{"formula": "wurtzite gallium mononitride", "sg": "P6_3mc", "case": "complex of a Mn atom occupying a Ga lattice site and a S atom occupying a N lattice site, charge +1, spin 2, about Cs symmetry, nucleus: Ga with 4 N at 1.94 to 1.98 Å, 3.13 Å from the atom with the most spin, mean of 2 alike", "xc": "PBEsol on HSE06 geometries", "remark": "the isotropic part lacks core polarization", "isotropic ⁶⁹Ga hyperfine coupling a [MHz]": 14.0, "axial ⁶⁹Ga hyperfine coupling b (A∥ = a + 2b) [MHz]": 0.70}